DFT results

Calculations on the (0001) surface of Zn2Ti3O8 (space group R-3m) (4.7 Å film) with DFT-LDA (remark: doubtful: it includes the strain energy of another functional's geometry) yield a surface energy of 0.51 J/m².
With DFT (PBEsol), we obtain for TlVC2(11-20) surface (space group R3m) (film thickness 7.0 Å) (remark: doubtful: it includes the strain energy of another functional's geometry) a surface energy of -0.23 J/m².
Calculations on face-centered cubic iridium(110) surface (film thickness 4.1 Å) with MEAM (force field) yield a surface energy of 3.06 J/m².
With DFT (PBEsol), we obtain for cadmium oxide(001) surface (space group Fm-3m) (film thickness 11.8 Å) a surface energy of 0.68 J/m². When CdO (Fm-3m) is measured, the mean surface energy is 0.5 J/m² (rough surface enthalpy from heat of dissolution of powder, heat of solution calorimetry).
Calculations on NiAs-type nickel(II) sulfide(11-20) surface (film thickness 3.4 Å) with r2SCAN meta-GGA yield a surface energy of 0.18 J/m².
Calculations on NiSiAs(110) surface (space group F-43m) (film thickness 9.9 Å) with PET-OMat-S (machine-learned potential) yield a surface energy of 0.66 J/m².
Calculations on LaRu2P2(101) surface (space group I4/mmm) (film thickness 7.5 Å) with MACE-MPA-0 (machine-learned potential) yield a surface energy of 1.31 J/m².
With DFT (PBE), we obtain for the (100) surface of PtPdSi2 (space group Pmn21) (3.6 Å film) a surface energy of 1.13 J/m².
With EAM (force field), we obtain for body-centered cubic gold(111) surface (film thickness 17.8 Å) a surface energy of 1.15 J/m². When Au (Fm-3m) is measured, the mean surface energy is 1.39 J/m² (at the melting point).
Calculations on the (100) surface of WMo2 (space group Fmmm) (4.7 Å film) with r2SCAN meta-GGA (remark: doubtful: it includes the strain energy of another functional's geometry) yield a surface energy of 3.89 J/m².
With RPBE, we obtain for Ta3CN2(010) surface (space group Amm2) (film thickness 9.2 Å) (remark: doubtful: it includes the strain energy of another functional's geometry) a surface energy of 2.97 J/m².
With DFT-LDA, we obtain for the (11-20) surface of BeGePAs (space group R3m) (7.6 Å film) (remark: doubtful: it includes the strain energy of another functional's geometry) a surface energy of 0.99 J/m².
Calculations on cupric oxide(101) surface (space group P42/mmc) (film thickness 5.1 Å) with DFT (PBE) yield a surface energy of 0.49 J/m².
Calculations on the (100) surface of BaFe2P2O8 (space group P-1) (4.0 Å film) with r2SCAN meta-GGA (remark: doubtful: it includes the strain energy of another functional's geometry) yield a surface energy of 0.61 J/m².
Calculations on InAl2As3(11-20) surface (space group P3m1) (film thickness 6.2 Å) with DFT (PBEsol) yield a surface energy of 0.72 J/m².
With DFT (PBE), we obtain for hexagonal sodium antimonide(10-10) surface (space group P63/mmc) (film thickness 4.6 Å) a surface energy of 0.44 J/m².
With PET-OMAD-S (machine-learned potential), we obtain for the (100) surface of InGaSTe (space group Pmn21) (6.1 Å film) a surface energy of 0.51 J/m².
Calculations on ordered W0.5Mo0.5(001) surface (space group Imma) (film thickness 4.4 Å) with r2SCAN meta-GGA yield a surface energy of 3.08 J/m².
Calculations on Sc2ZnAl(110) surface (space group Fm-3m) (film thickness 9.4 Å) with PET-OMat-S (machine-learned potential) yield a surface energy of 1.24 J/m².
With r2SCAN meta-GGA, we obtain for the (110) face of vacancy-ordered double perovskite cesium hexachlorotungstate(IV) (film thickness 10.7 Å) a surface energy of 0.13 J/m².
Calculations on the (100) surface of ZrTiGe2Si2 (space group C2) (8.7 Å film) with r2SCAN meta-GGA yield a surface energy of 1.47 J/m².
With DFT (PBEsol), we obtain for WCo(11-20) surface (space group P-6m2) (film thickness 5.4 Å) a surface energy of 2.97 J/m².
With PET-OMat-S (machine-learned potential), we obtain for MnP-type iridium monosilicide(001) surface (film thickness 12.6 Å) a surface energy of 1.93 J/m².
With optB86b-vdW, we obtain for hafnium(110) surface (space group Fm-3m) (film thickness 9.4 Å) (remark: doubtful: it includes the strain energy of another functional's geometry) a surface energy of 2.00 J/m².
Calculations on the (111) surface of L12 Pd3Fe (space group Pm-3m) (8.8 Å film) with DFT (PBE) (remark: doubtful: it includes the strain energy of another functional's geometry) yield a surface energy of 1.38 J/m².
With SevenNet-0 (machine-learned potential), we obtain for Cd2MgS3(11-20) surface (space group P3m1) (film thickness 6.1 Å) a surface energy of 0.47 J/m².
With DFT (PBE), we obtain for NbRu2Al(110) surface (space group P4/mmm) (film thickness 4.4 Å) a surface energy of 2.19 J/m².
Calculations on the (100) surface of HfTiSi2 (space group Pmn21) (5.5 Å film) with DFT (PBE) (remark: doubtful: it includes the strain energy of another functional's geometry) yield a surface energy of 1.88 J/m².
Calculations on ordered Ga0.5Al0.5Sb(010) surface (space group Cm) (film thickness 5.6 Å) with WC (remark: doubtful: it includes the strain energy of another functional's geometry) yield a surface energy of 0.33 J/m².
Calculations on CSi3(11-20) surface (space group P3m1) (film thickness 6.7 Å) with DFT (PBEsol) yield a surface energy of 0.80 J/m².
Calculations on rocksalt lithium chloride(001) surface (film thickness 10.2 Å) with DFT (PBE) (remark: doubtful: it includes the strain energy of another functional's geometry) yield a surface energy of 0.10 J/m².
Calculations on CoAl6(001) surface (space group C2/m) (film thickness 19.0 Å) with optB88-vdW (remark: doubtful: it includes the strain energy of another functional's geometry) yield a surface energy of 0.97 J/m².